Calculated properties

compound, space group, functional, remark, result
hexagonal LaFe4B, "P6/mmm, hexagonal", r²SCAN, -, plasma energy 2.94 eV; rms Fermi velocity ⟨v_F²⟩^(1/2) 2.82 ×10⁵ m/s; ρ·λ 19.0 ×10⁻¹⁶ Ω m²; lowest free-carrier plasma energy 2.55 eV; plasma frequency along the direction where it is highest 3.60 eV; best-axis ρλ 17.0 ×10⁻¹⁶ Ω m²
tetragonal Mg3AuZn2, "P4/mmm, tetragonal", r²SCAN, -, electronic density of states at the Fermi level N(E_F) 0.29 per eV per atom
rhombohedral BaMgAg2, "R3m, rhombohedral", r²SCAN, -, plasma energy 4.49 eV; rms Fermi velocity ⟨v_F²⟩^(1/2) 6.43 ×10⁵ m/s; ρ·λ 17.6 ×10⁻¹⁶ Ω m²; lowest free-carrier plasma energy 2.67 eV; plasma frequency along the direction where it is highest 5.16 eV; best-axis ρλ 14.2 ×10⁻¹⁶ Ω m²
Ca3Pt8Cu, R3m, r²SCAN, -, number of electrons in occupied 5d states per Pt atom 9.1; mean energy of the filled platinum 5d states measured from the Fermi level -3.33 eV; number of electrons in occupied 3d states per Cu atom 9.9; mean energy of the filled copper 3d states measured from the Fermi level -2.05 eV
CaIr2Al3, Cmcm, r²SCAN, "metallic, and in good metals electrons carry most of the heat", B/G 2.22; v_l 4.72 km s⁻¹; transverse sound velocity 2.51 km s⁻¹; v_m 2.80 km s⁻¹; Debye temperature T_D 317 K; minimum lattice contribution to the thermal conductivity 0.79 W m-1 K-1
tetragonal Ag4ZrS4, "I-42m, tetragonal", r²SCAN, -, average QTAIM atomic volume of Ag 22.4 Å3; average QTAIM atomic volume of Zr 13.8 Å3; average QTAIM atomic volume of S 26.3 Å3
rhombohedral Mn3TiO8, "R-3m, rhombohedral", r2SCAN+U+rVV10, -, average QTAIM atomic volume of Mn 6.8 Å3; average QTAIM atomic volume of Ti 6.8 Å3; average QTAIM atomic volume of O 12.6 Å3
trigonal Y2Cu7Al12, "P-3, trigonal", r²SCAN, -, Cu–Al nearest-neighbor distance 2.47 Å; Y–Cu nearest-neighbor distance 3.04 Å